According to r2SCAN+rVV10 on rev-vdW-DF2 geometries, an ordered monolayer of the carboxylic acid C13H10O2 (R-COOH → RCOO* + ½ H2, R = biphenyl-4-yl) on bare (0001)-oriented cobalt surface (3.81 molecules per nm², 2 per cell) (remark: not checked against measurements; uncertain by about 0.2 μB) has a change in spin moment of the ferromagnetic slab upon adsorption of 0.4 μB per molecule.